Computed values

Compound; System; Theory; Remark; Length of the new Ru-F bond in the product [Å]; Length of the new O-Al bond in the product [Å]
amorphous Al2O3 with 7.2 F per nm²; reaction F* + RuO4 → RuO4F* (bound by one of its O in the place of that F), 1.11 nm² cell; r²SCAN+rVV10; "one patch of a glass that a learned potential made; the slab has a lower form"; 2.33; 1.84